- Li4H16AsP3C4O12 (P1): r²SCAN+D3(BJ) formation energy referenced to the P21/c phases of LiH4PCO3 and LiH4AsCO3 0.365 meV atom⁻¹
- Li4H16As3PC4O12 (P1): HSE06+D3 formation energy referenced to the P21/c phases of LiH4PCO3 and LiH4AsCO3 0.581 meV atom⁻¹